Simulation summary

We ran r2SCAN with HSE06 band edges on the point defect Li_{Cd} in hawleyite (cadmium monosulfide) (growth conditions chosen to minimise the dopant's formation energy, chemical potentials of -2.27 eV (Li) and -1.61 eV (Cd) referenced to the elements) (remark: not checked against measurements) and found that its formation energy (charge +1, Fermi level at VBM) is 0.94 eV, its formation energy (charge -1, Fermi level at VBM) is 1.56 eV and its ΔHf (EF = E_VBM + Eg/2) is 0.51 eV.